DFT results

According to r²SCAN+D3(BJ), SnPt2S2TeSe3 in Cm has an average distance from Se to its 3 nearest neighbors of 2.562 Å and an average distance from Te to its 3 nearest neighbors of 2.632 Å.